With r²SCAN+rVV10, we obtain for a gain peak (mostly the O-H stretch of weakly hydrogen-bonded OH bonded to Si) in the infrared difference spectrum (after less before, reacting groups only, field normal to the surface, 20 cm-1 line width) of the step O-H* + O-Ru(EtCp)* → (O)2Ru* + EtCpH (earlier: Ru(EtCp)(dmpd) binds at O-H and loses dmpd as Hdmpd; dmpd = 2,4-dimethylpentadienyl) on amorphous SiO2 with a surface OH density of 4.1 nm⁻² (in-plane cell area of 1.5 nm²) (remark: such values missed their lab check in r2SCAN+rVV10; one small patch, and a learned potential made the glass; the product may have lower forms) a harmonic frequency ω of 3794 cm-1.